RPBE//r²SCAN+rVV10 gives the reaction Sc(NMe3)2* + 3 F* → Sc vacancy + ScF3(NMe3)2(g) at a top Sc atom (originally bonded to 5 F) on fivefold site of ScF₃(100) (simulation cell with a 1.62 nm² cross-section parallel to the surface) (remark: not checked against measurements; a state may be metastable; includes a rearrangement of the surface; the vacancy's form may be peculiar to r2SCAN+rVV10) an energy to desorb the etch product of 1.12 eV.
harmonic transition-state theory on rev-vdW-DF2 predicts that the reaction Ir(cod)(Cp)* → Ir(cyclo[CCHCHCHCH])(cod)* + H* on Ir(100) (cod: 1,5-cyclooctadiene) (remark: this method missed its lab check on barriers) has a decadic logarithm of the forward rate coefficient in s⁻¹ at 200 °C of 9.2, a decadic logarithm of the forward rate coefficient in s⁻¹ at 300 °C of 9.8, a decadic logarithm of the forward rate coefficient in s⁻¹ at 400 °C of 10.2 and a log10 of the reaction probability per gas-surface collision at 300 °C of 0.0.
harmonic transition-state theory on RPBE//rev-vdW-DF2 predicts that the reaction Ru(tmm)(CO)3* + O* → Ru(CO)3* + CH2C(CH2)CH2O* on Ru(10-11) (tmm: trimethylenemethane) (remark: a ligand is bound by another atom than usual; only an estimate, as no saddle converged) has a log10 of the reverse rate coefficient in s⁻¹ per surface site at 300 °C, for unit coverages of the reacting species of 2.6.
ωB97M-V//ωB97X-D3(BJ) predicts that the product complex of the gas-phase ligand exchange InCl3 + Al(N(CH3)2)3 → In(N(CH3)2)Cl2 + Al(N(CH3)2)2Cl (singlet) (remark: not checked against measurements) has a ΔH(298 K) relative to separated reactants of -245.6 kJ/mol.
ωB97M-V//ωB97X-D3(BJ) gives gaseous InF3(NCMe) (name: (acetonitrile)trifluoroindium) (remark: not checked against measurements; unsure, as CCSD(T) disagrees) an adiabatic ionization energy (AIE) of 11.31 eV.
r2SCAN predicts that anatase TiO2 (I41/amd) with Si on 6.25% of the Ti sites (1.8×10²¹ cm⁻³) (periodic array of neutral dopants, at the undoped r2SCAN lattice, no spin-orbit coupling) (remark: not checked against measurements) has an impurity scattering potential for electrons (rms matrix element times cell volume) at q = 0.66 Å⁻¹ and 0.12 eV from the conduction band edge of 26 eV Å³.
ωB97X-D3(BJ) predicts that the gas-phase abstraction Pt(acac)2 + Cl → Pt(CH3C(O)CHC(CH2)O)(acac) + HCl (acac: acetylacetonate) has a distance between the C and H atoms of the reacting bond in the first reactant of 1.10 Å, a Mayer bond order of the reacting C-H bond in the first reactant of 0.96, an atomic charge of Pt in the first reactant from Hirshfeld population analysis of 0.34 e and a first-reactant Hirshfeld net charge on the reacting C of -0.11 e.
r²SCAN on r²SCAN+rVV10 geometries predicts that a C atom (in C3H9OSi; bonded to 3 H and Si; one of 3 alike) of reacted SiMe3(OH) (split into C3H9OSi (on Zr) and H (on O)) on bare monoclinic-phase ZrO₂ (1̄11) substrate (θ = 0.75 nm⁻²) (remark: other products may be lower) has a Bader charge on C in the ground state of -0.65 e, a q_Bader(C) with the core hole (hole charge included) of -1.38 e, a Bader electrons gained by the adsorbate upon core-hole creation (overestimates the charge transfer) of 0.11 and a full span of initial-state C 1s XPS shifts within the set of like atoms (highest − lowest) of 0.32 eV.
rev-vdW-DF2//r²SCAN+rVV10 gives the etch step *NiI + *I → NiI2(g) (the Ni is an adatom, and takes I from the terrace) on Ni(111) with a terrace I coverage of 1.2 nm⁻² (simulation cell with a 0.83 nm² cross-section parallel to the surface) (remark: not checked against measurements) a ΔE_rxn (to adsorbed products) of -0.30 eV.
LAK on r²SCAN geometries gives an O atom (bonded to 1 In and 2 Zn; 2.95 Å from the defect) at interstitial H (charge -1; as a hydroxyl; nearest metals Zn at 2.5 Å, In at 2.6 Å, Zn at 2.9 Å, In at 2.9 Å and Zn at 3.4 Å) in amorphous oxide with a metal composition of In:Ga:Zn = 1:1:4 (remark: such values missed their lab check; a learned potential made the glass; metals trap two of the electrons, and in HSE06 such forms are almost never as stable as charge +1; includes a lasting rearrangement of the glass) a ¹⁷O quadrupolar coupling constant C_Q of 4.45 MHz.
DD-PBE0 on HSE06 geometries gives the Ag_Zn-Na_Zn complex in B4 OZn (charge -1, spin 1/2, about Cs symmetry, nucleus: Zn with 4 O at 1.92 to 1.98 Å, 3.11 Å from the atom with the most spin, mean of 2 alike) (remark: sensitive to the k-mesh; the isotropic part lacks core polarization) an isotropic part of the zinc-67 hyperfine coupling of -2.29 MHz and a ⁶⁷Zn anisotropic hyperfine constant b (A∥ = a + 2b) of -0.47 MHz.
HSE06 predicts that Pt on Si's site near the interface of pseudomorphic Si0.75Ge0.25 on Si(001) (2.1 Å into the Si0.75Ge0.25 from interface 1, at a site bonded to 4 Si) (remark: one site in one model; one charge is only metastable) has a +1/0 trap level above the silicon valence band edge of 0.25 eV, an E_CBM(Si) − ε(+1/0) of 0.87 eV, an E(-1/-2) − E_V, with E_V of Si₀.₇₅Ge₀.₂₅ of 0.96 eV, an E_CBM(Si₀.₇₅Ge₀.₂₅) − ε(-1/-2) of -0.05 eV, a -1/-2 trap level above the silicon valence band edge of 1.22 eV and an E_CBM(Si) − ε(-1/-2) of -0.10 eV.
rev-vdW-DF2//r²SCAN+rVV10 gives the reaction Sn* + 4 F* + NH3(g) → Sn vacancy + SnF3(NH2)(g) + HF(g) at a top Sn atom (originally bonded to 6 F) on SnF4(001) (1.65 nm² cell) (remark: r2SCAN+rVV10 missed its lab check on which materials etch) an overall reaction energy per atom removed of 3.55 eV.
CCSD(T) with measured sublimation enthalpies gives the reaction WCl6(g) + (CH3)3CNH2(g) → W(s) + CH3CCH(g) + HCN(g) + 6 HCl(g) a ΔH_r at 298 K of 4.42 eV.
r2SCAN gives an O atom (bonded to 2 In and 2 Zn; 3.78 Å from the defect) at an O vacancy (charge +2; the missing O was bonded to 3 In and 1 Zn; nearest metals Zn at 2.1 Å, In at 2.4 Å, In at 2.5 Å, In at 3.0 Å and Zn at 3.7 Å) in amorphous In-Zn oxide (In:Zn = 2:1) (remark: not checked against measurements; a learned potential made the glass; includes a lasting rearrangement of the glass; without the cell's charged background, about 0.2 eV higher per unit of positive charge; with the core hole its sign may differ) an initial-state O 1s core-level binding energy shift relative to the O average in the defect-free film of 0.01 eV and an initial-state O 1s core-level binding energy shift relative to the same atom in the defect-free structure of -0.01 eV.
binary-encounter-Bethe (BEB) theory on G0W0 levels//ωB97X-D3(BJ) gives gaseous Al(OAc)3 (name: tris(acetato)aluminium) (remark: this method missed its lab check) a peak electron-impact TICS of 25.3 Å².